Simulation summary

| Compound | Space group | Theory | Transverse speed of sound in a polycrystal [km/s] | Elastic Debye temperature [K] |
|---|---|---|---|---|
| Nb2VS3 | R32 | PET-OMAD-S (machine-learned potential) | 3.688 | 502.5 |